r2SCAN-D4//ωB97X-D3(BJ) predicts that the gas-phase reaction Mo(cyclo[CH2CHCHCHCHCHCH])(CO)2 + Si(NH2)(OSiH3)3 → MoH(NHSi(OSiH3)3)(cyclo[CH2CHCHCHCHCHCH])(CO)2 (second reactant: a molecular model of an amino group on oxide; surface modeled: silicon oxynitride) (remark: not checked against measurements) has a ΔH‡(298 K) relative to separated reactants on the singlet surface of -9.5 kJ mol⁻¹. HSE06 predicts that a defect pair of cobalt at an interstitial site and a substitutional gallium dopant in Si (elemental silicon) (charge 0, spin 1, about C3v symmetry, nucleus: Ga with 4 Si at 2.35 to 2.45 Å and 1 Co at 2.43 Å, part of the defect, 2.43 Å from the atom with the most spin) (remark: the isotropic part lacks core polarization) has a smallest-magnitude principal value of the ⁶⁹Ga hyperfine tensor of -6.84 MHz, an intermediate-magnitude principal value of the ⁶⁹Ga hyperfine tensor of 6.91 MHz and a ⁶⁹Ga A-tensor eigenvalue of largest magnitude of 6.91 MHz. PBEsol ΔSCF on r2SCAN+rVV10 geometries predicts that an F atom (bonded to Al of the surface) of reacted SF4 (split into S (on Al and Ni), 2 × F (on Al and Ni) and 2 × F (on Al)) on bare (110) face of NiAl (adsorption density 1.08 nm⁻²) (remark: not checked against measurements; other products may be lower) has a ΔEB(F 1s) + Φ(adsorbate-free surface), relative to the average over 4 F bonded to S in gaseous SF4 of -4.94 eV. HSE06 ΔSCF on r2SCAN+rVV10 geometries gives a C atom (in C2H3Cl2HfO2; bonded to 3 H and C) of the adsorbed product of the step O-HfCl3* + AcOH → O-HfCl2(OAc)* + HCl (earlier: HfCl4 binds at O-H and loses Cl as HCl) on α-cristobalite SiO2(101) with 4.9 single silanols per nm² (coverage 0.61 per nm²) (remark: not checked against measurements; the product may have lower forms) a C 1s binding energy shift relative to C bonded to 3 H and C in gas-phase AcOH of -0.23 eV. HSE06 gives a defect pair of substitutional carbon on the oxygen site and substitutional carbon on the oxygen site in ordered Hf0.5Zr0.5O2 (Pc) (polar orthorhombic phase, Hf and Zr in alternating (001) planes, charge state +1, S = 1/2, at the O site with 2 Hf and 2 Zr neighbours (mean 2.19 Å) and the O site with 2 Hf and 2 Zr neighbours (mean 2.19 Å), approximate C1 symmetry) (remark: this charge is never the stable one) a summed spin population Σρ(C) of 0.52 electrons, a summed spin population Σρ(Hf) of 0.03 electrons, a summed spin population Σρ(O) of 0.18 electrons and a summed spin population Σρ(Zr) of 0.27 electrons. r2SCAN predicts that Mn at the coincidence interface of Ru(0001) with bcc Ta(110) (most stable site, one solute atom per 0.76 nm², matched at 6:5 surface cells, rotated by 19.5°, Ta strained by 0.2% and -1.8%) (remark: an idealized interface, with no sites tried inside the Ta) has a distance from the Mn solute to the nearest Ru atom of 2.61 Å, a Bader charge of the Mn solute of 0.71 e, a local magnetic moment of the Mn solute from Hirshfeld analysis of 3.19 Bohr magnetons and a Mn solute Voronoi volume of 13.6 Å^3. B3LYP-D4/C-PCM predicts that the SiF3-Ge(SiH3)3 cluster model of SiGe at the fourth transition state of its aqueous Si-Ge bond cleavage by HF2⁻ (3 further explicit waters, etchant at 1 mol/L, associative path; at this point: H transfer) has a d(Si–Ge) for the bond to the leaving group of 4.513 Å and an imaginary-mode frequency νi (magnitude) of 1145 cm⁻¹. optB88-vdW//rev-vdW-DF2 predicts that the CHOH adsorbate on Rh(111) precovered with acetylacetonate (acac) at an areal density of 1.3 nm⁻² (1.57 nm² cell, acac: acetylacetonate) (remark: the same calculation in rev-vdW-DF2 missed its lab check on clean surfaces) has a formation energy E_f with respect to gaseous CH4, H2O and H2 of 0.96 eV. r2SCAN ΔSCF on HSE06 geometries gives a C atom (bonded to 1 N at 1.58 Å and 3 Si at 1.90 to 2.04 Å; bonded to the added N; 1.3 Å into the 4H-SiC from the interface at the Si face (0001) of 4H-SiC) at a Si dangling bond (backed by three C) with N in place of the Si (charge 0; 1.1 Å into the 4H-SiC from the interface at the Si face (0001) of 4H-SiC) in a stack of SiO2 on polar 4H-SiC surfaces (remark: atoms' shifts narrowly missed their lab check; one small model of the interface) a C 1s binding energy shift with respect to the same atom without the defect of 1.39 eV. binary-encounter-Bethe (BEB) theory on G0W0 levels//ωB97X-D3(BJ) gives gaseous ZrFCl2 (name: dichlorofluorozirconium) (remark: not checked against measurements) a peak value of the total electron ionisation cross-section Q_ion of 12.3 Å² and an E(σ_max) for electron-impact ionization of 74 eV. HSE06 gives substitutional silver on the aluminum site in α-aluminum(III) oxide (charge 0, spin 1, about C3 symmetry, nucleus: Al with 6 O at 1.82 to 1.99 Å, 3.25 Å from the atom with the most spin, mean of 3 alike) a net unpaired spin inside the atomic Voronoi polyhedron of 0.000 electrons, a l = 0 projected spin population in the atom's PAW sphere of -0.001 electrons, a site-projected net spin of p character (PAW sphere) of -0.001 electrons and an integrated d spin density inside the atomic PAW sphere of 0.001 electrons. r2SCAN predicts that a Zn atom (neighbours O at 1.99, 2.07, 2.21 and 2.22 Å; H at 1.67 Å; nearest metal Zn at 3.06 Å; 1.67 Å from the defect) at an O vacancy holding one H (charge -1; as H on metal; the missing O was bonded to 2 In, 1 Ga and 1 Zn; nearest metals Ga at 1.8 Å, In at 2.1 Å, In at 2.2 Å, Zn at 2.2 Å and In at 3.5 Å) in amorphous multicomponent oxide with In, Ga and Zn cations in a mole ratio of 5:1:3 (remark: such values missed their lab check; a learned potential made the glass; it may ionize in a larger cell; metals trap two of the electrons, and in HSE06 such forms are almost never as stable as charge +1; the sign means little, as η is near 1) has a ⁶⁷Zn quadrupole coupling constant (C_Q) of 9.1 MHz and an EFG asymmetry parameter η of 0.93. optB86b-vdW predicts that a bilayer of GaSe-type GaInS2 (S-Ga-In-S from the bottom) on ZrS2 in AbC CbbC stacking (stacking sequence read from the bottom up, capital letters denote anions, lattice-matched by strain) (remark: not checked against measurements) has an energy relative to AbC AccA stacking of 71.65 meV per unit cell, an interlayer distance between facing atomic planes of 3.576 Å and a potential step (top vacuum minus bottom vacuum) of -222.5 mV. r2SCAN+rVV10 gives tetragonal (P42/nmc) HfO2 with Ca on 6.25% of the cation sites and Ta on 12.5% of the cation sites (stress-free, one quasi-random Hf26Ta4Ca2O64 cell) (remark: not checked against measurements; the tetragonal cell is distorted, and is tetragonal only on average) a bulk modulus (Voigt–Reuss–Hill average) of 154 GPa and an isotropic aggregate shear modulus, (GV + GR)/2 of 53 GPa. PBEsol on HSE06 geometries predicts that Y on Zr's site in ZrSiO4 (I41/amd) (charge +1, spin 1, about C1 symmetry, nucleus: O with 1 Si at 1.66 Å and 2 Zr at 2.22 to 2.28 Å, 2.45 Å from the atom with the most spin) has a ¹⁷O isotropic hyperfine coupling constant of -9.41 MHz, a ¹⁷O anisotropic hfi parameter (A∥ − a)/2 of -16.7 MHz, a ¹⁷O CQ of 2.55 MHz and a net unpaired spin inside the atomic Voronoi polyhedron of 0.215 electrons. r2SCAN+rVV10 predicts that the band of the symmetric stretch of H bonded to Mo and Si (mixed with the antisymmetric stretch of H bonded to Mo and Si; 4 modes per cell) at the reacting site after the step Si2H6 → SiH3* + SiH3* on pristine Mo(110) (1.1 nm² supercell) (remark: such values missed their lab check in r2SCAN+rVV10; the product may have lower forms) has a harmonic band position averaged over modes with intensities as weights of 1512 cm⁻¹ and a harmonic wavenumber ν̃ of the deuterated analogue (D instead of H) of 1075 cm⁻¹. r2SCAN+rVV10 predicts that an M-phase (P21/c) HfO2 (101) film with 3 layers of metal ions and vacuum on both sides (clean surface) (remark: not checked against measurements; the film left that phase as it relaxed, and what it became depends on the search) has a cation layer 1–2 spacing (surface layer = 1, avg. of both sides) of 1.092 Å. RPBE//r2SCAN+rVV10 predicts that the etch step *OH + *OH → *O + H2O(g) (H2O forming from OH and a neighbouring OH; once the site has reacted with 2 HCl) on β-Ga2O3(010) (clean surface) (1.37 nm² supercell) (remark: not checked against measurements; other bonds change too; the initial surface may have a lower form; the surface is metastable, as it has a lower form) has a reaction energy (to the separated products, at the best site found) of 1.60 eV. HSEsol gives substitutional scandium on the yttrium site in C-type yttrium sesquioxide (lowest-energy configuration for each charge state) (remark: the supercell may bias an open shell's anisotropy; not checked against measurements) an algebraically smallest eigenvalue of Pij, the elastic dipole tensor, in the -1 charge state with EF at the valence-band edge (positive if the crystal expands) of -6.5 eV, an elastic dipole tensor, middle principal component, q = -1, EF at VBM, positive if the defect expands the lattice of -4.6 eV and a largest elastic dipole eigenvalue at charge -1, Fermi energy at the valence-band maximum (positive if the lattice expands) of -2.2 eV. r2SCAN gives Zr diffusion along the (10-12)[1-210] symmetric tilt grain boundary in hcp Ru (remark: this method missed its lab check) a Q along [1-210] (formation + migration) of 3.66 eV, a Q along [10-1-1] (formation + migration) of 4.57 eV, an activation energy in the easiest direction minus the bulk value of -1.09 eV and a difference between grain-boundary and bulk activation energies plus segregation energy (lowest-barrier direction) of -2.10 eV. PBEsol gives vacancies created by randomly removing Zr atoms in AlZr3 (Pm-3m) (concentration 8% on the zirconium sublattice, 5.8 per 100 sites overall) a mass per unit volume of 5.90 g/cm^3 and a volumetric strain with respect to the ideal crystal with an equal number of sites (error bar of at least 0.5 percentage points) of -3.0 %. HSE06 on r2SCAN geometries gives an O atom (bonded to 3 In and 1 Zn; 3.72 Å from the defect) at an O vacancy holding one H (charge +1; as H on metal; the missing O was bonded to 2 In and 1 Zn; nearest metals Zn at 1.9 Å, In at 2.2 Å, In at 2.5 Å, Zn at 3.2 Å and In at 3.2 Å) in In-Zn-O in the amorphous phase (In:Zn at. ratio 5:1) (remark: such values missed their lab check; a learned potential made the glass; the sign means little, as η is near 1) a nuclear quadrupole coupling constant C_Q of ¹⁷O of -3.62 MHz. HSE06-D3(BJ)//r2SCAN+rVV10 predicts that the reaction H2S(g) → SH* + H* (dissociative adsorption; SH goes to the Ga atom and H to the As atom) at the two atoms of one dimer (bare Ga and bare As) on adsorbate-free GaAs(001) with the c(4×4)α structure (central dimer of the block, 1.28 nm² surface cell) (remark: not checked against measurements) has an energy of adsorption before reaction, with negative values for bound states of -0.73 eV and a ΔE_rxn from the separated reactants to the product of -0.84 eV. PBEsol on r2SCAN geometries predicts that vacancy-mediated cadmium diffusion in Ni3Si (trinickel silicide) (Pm-3m) (substitutional on the Ni site, paired with V_Ni) (remark: not checked against measurements; an upper bound; activation energies built on it missed their lab check) has an Em (3D) of 1.27 eV and an energy of the highest solute–vacancy exchange transition state above the lowest-energy solute–vacancy pair of 0.36 eV. LDA gives perovskite SrHfO3 with 1 Bi and 1 Na both substituting for Sr per 8 formula units (Pm-symmetry configuration, lowest in energy of those found, stress σ = 0, pseudocubic directions with c ≥ b ≥ a) (remark: the same calculation in r2SCAN+rVV10 missed its lab check; functionals give different space groups; the cell is polar, so this may be a frozen ferroelectric's response) a soft-mode frequency (E ∥ a) of 55 cm⁻¹, a soft-mode frequency (E ∥ b) of 48 cm⁻¹, a soft-mode frequency along the c axis of 34 cm⁻¹, a fraction of the a-axis ionic permittivity due to the soft mode of 0.20, a fractional soft-mode contribution to ε_ion along b of 0.29 and a c-axis soft-mode contribution normalized to the c-axis ionic dielectric constant of 0.52. RPBE gives an ordered alloy with Os substituting for 1 of 16 W atoms in W (wolfram) (Im-3m) (W15Os cell in Pm-3m, no net charge) a lattice constant a_avg expressed for the parent unit cell of 3.189 Å. LAK on r2SCAN geometries predicts that an O atom (bonded to 3 In and 1 Ga; 2.79 Å from the defect) at an O vacancy holding two H (charge 0; as two H on metals; the missing O was bonded to 2 In and 1 Ga; nearest metals Ga at 1.9 Å, In at 2.0 Å, In at 2.1 Å, In at 3.4 Å and In at 3.8 Å) in In-Ga-O in the amorphous phase (In:Ga at. ratio 2:1) (remark: such values missed their lab check; a learned potential made the glass; the structure isn't a minimum in HSE06; includes a lasting rearrangement of the glass; the sign means little, as η is near 1) has a nuclear quadrupole coupling constant C_Q of ¹⁷O of -2.63 MHz. HSE06 predicts that substitutional bismuth on the boron site in cubic boron monoarsenide (overall spin moment 1 μB when the defect charge is +1, 0 μB when it is 0) (remark: such barriers missed their lab check, and real ones can be far lower) has a ΔEb for hole capture, q = 0 (classical, from potential energy curves along the configuration coordinate) of 1.42 eV. PBEsol on r2SCAN geometries gives substitutional titanium on the aluminum site in PtAl2 (platinum dialuminide) (Fm-3m) (remark: not checked against measurements) a solution energy of Ti relative to bulk Ti and bulk Al of 0.51 eV. HSE06 on r2SCAN geometries predicts that an O atom (bonded to 2 In and 1 Ga; 3.64 Å from the defect) at interstitial H (charge +1; as a hydroxyl; nearest metals Ga at 2.5 Å, In at 2.6 Å, In at 2.9 Å, Ga at 3.1 Å and Ga at 3.2 Å) in In-Ga-O in the amorphous phase (In:Ga at. ratio 1:1) (remark: such values missed their lab check; a learned potential made the glass) has a nuclear quadrupole coupling constant C_Q of ¹⁷O of 3.69 MHz. HSE06 predicts that substitutional magnesium on the indium site in cubic diindium trioxide (In site type: 6 × O at mean 2.19 Å, spin polarization 2 μB at q = +1 and 1 μB at q = 0) (remark: the same atoms are lower as another defect; the host also self-traps holes; from an extrapolated curve; such barriers missed their lab check, and real ones can be far lower) has a ΔEb for hole capture, q = 0 (classical, from potential energy curves along the configuration coordinate) of 0.06 eV and a hole capture barrier from Marcus theory (initial charge state 0) of 0.09 eV. rev-vdW-DF2 predicts that the conversion of surface-bound CH3NC(CH3)(O)NCH3 to Me-amd and atomic oxygen adsorbates on cobalt (0001) (Me-amd: N,N'-dimethylacetamidinate) has a C-O bond length in the transition state (breaking bond) of 1.64 Å, an absolute value of the transition-state imaginary frequency, frozen slab of 297 cm⁻¹, a net atomic Bader charges summed over the adsorbate in the transition state of -1.34 e and a change in forward activation energy on including zero-point energy of -0.04 eV.